DFT results

With vdW-DF-cx, we obtain for Br2 Mn1 O2 Sn1 (Pmm2, orthorhombic) an average volume per atom of 20 A^3/atom.